{"compound": "B2 CoFe", "system": "under biaxial strain of -3% in the (111) plane, other dimensions fixed", "method": "PET-OMat-S (machine-learned potential)", "energy difference ΔE with respect to the unstrained lattice [meV per atom]": 24.70, "avg. in-plane stress (+ = tension) [GPa]": -8.384}
{"compound": "ZnMoPt6", "space_group": "P4/mmm", "method": "DFT (PBEsol)", "V/N [A^3/atom]": 14.8}
{"compound": "cesium hexafluoroiodate(V)", "space_group": "R-3", "system": "-2% (10-10) biaxial strain", "method": "r2SCAN meta-GGA", "lowest zone-centre optic mode frequency (negative when imaginary) [1/cm]": -84.13, "average high-frequency dielectric constant": 2.382, "n∞ (orientational average)": 1.543}
{"compound": "ordered In0.5Ga0.5Se0.5Te0.5", "space_group": "P3m1", "system": "under biaxial strain of -1.5% in the (0001) plane, other dimensions fixed", "method": "rVV10", "lowest zone-centre optic mode frequency (negative when imaginary) [1/cm]": 17.13}